First-principles data

trigonal KNaHfCl₆ in P3̄1c, No. 163
functional: HSE06
calculated E_g: 5.77 eV

hexagonal LaNi₂Si in P6₃/mmc, No. 194
functional: r2SCAN
calculated E_g: 0.00 eV

monoclinic SrSnS₂ in Cm, No. 8
functional: HSE06
calculated E_g: 0.84 eV

Ba2HfSnO6 in Fm-3m
functional: HSE06
calculated E_g: 5.83 eV

Y4MgS5 in I4/m
functional: r2SCAN
calculated E_g: 0.00 eV

monoclinic Sr₂MnSn₂O₈ in C2/m, No. 12
functional: HSE06
calculated E_g: 4.16 eV

triclinic C₁₃H₁₄N₄O₄ in P1̄, No. 2
functional: r2SCAN+rVV10
calculated E_g: 1.66 eV

triclinic La₈Ir₃Pt₂ in P1̄, No. 2
functional: r2SCAN
calculated E_g: 0.00 eV